Simulation summary

NiRuSi4 (P4/mmm), neutral antisite silicon on the nickel sublattice, 24 atoms/cell | DFT (PBE) | mean outward shift of the defect site's first shell of neighbours 0.124 Å | largest shift of a host atom 0.124 Å